Calculated properties

With r2SCAN+U, we obtain for FeGeO3 clinopyroxene a Vzz(Ge) of -9.50 ×10²¹ V/m², a Ge quadrupolar asymmetry parameter ηQ of 0.37, a magnitude of e²qQ/h at the Ge site of 45.0 MHz and a highest-frequency Ge NQR line of 7.42 MHz.
Calculations on Mo5 Ta6 Zn1 (#71) with r2SCAN meta-GGA yield a Vzz(Zn) of 0.63 ×10²¹ V/m², a Zn quadrupolar asymmetry parameter ηQ of 0.36, a magnitude of e²qQ/h at the Zn site of 1.84 MHz and a highest-frequency Zn NQR line of 0.540 MHz.